Calculated properties

an extra Ir atom in amorphous ZrO2, charge +2, Fermi level at mid-gap, mean over cells' lowest sites by r2SCAN+rVV10 on r2SCAN geometries (remark: not checked against measurements; a learned potential made the glass) => solution energy (against bulk Ir) 2.52 eV, solution energy (against a free Ir atom) -5.06 eV
hexagonal AlV2C in No. 194, Hf(Al) by DFT (r2SCAN) (remark: not checked against measurements) => solution energy (against bulk Hf and bulk Al) 0.92 eV
an extra Au atom in fluorosilicate glass (SiOF) with 7% F, charge +1, Fermi level at mid-gap, mean over cells' lowest sites by r2SCAN+rVV10 on r2SCAN geometries (remark: not checked against measurements; the glass is a bond-switching model) => solution energy (against bulk Au) 3.08 eV, solution energy (against a free Au atom) -0.74 eV
CuAl2 in I4/mcm, Sc on Cu's site, rich limits set by the pure elements or spontaneous vacancies, ignoring other compounds by PBEsol on r2SCAN geometries (remark: not checked against measurements) => solution energy (Cu-rich, Sc from bulk Sc) 1.57 eV, solution energy (Al-rich, Sc from bulk Sc) 1.05 eV
orthorhombic IrSi in No. 62, Ge(Si), chemical potentials bounded by the elemental phases or spontaneous vacancy formation, competing compounds not considered by optB86b-vdW on r2SCAN geometries (remark: not checked against measurements) => solution energy (Ir-rich, Ge from bulk Ge) -0.58 eV, solution energy (Si-rich, Ge from bulk Ge) 0.72 eV
MoSi2 in I4/mmm, interstitial Cl, most stable site, Cl taken from Cl2 gas by RPBE on rescaled r2SCAN geometries (remark: not checked against measurements) => solution energy (without zero-point energy) 8.00 eV, solution energy (with zero-point energy from r2SCAN) 8.05 eV
hexagonal ZrB2 in No. 191, Bi(Zr), chemical potentials bounded by the elemental phases or spontaneous vacancy formation, competing compounds not considered by optB86b-vdW on r2SCAN geometries (remark: not checked against measurements; may not be converged with the cell's size) => solution energy (Zr-rich, Bi from bulk Bi) 8.08 eV, solution energy (B-rich, Bi from bulk Bi) 4.92 eV
cubic Mo3Si in No. 223, Cd(Si) by optB86b-vdW on r2SCAN geometries (remark: not checked against measurements) => solution energy (against bulk Cd and bulk Si) 2.52 eV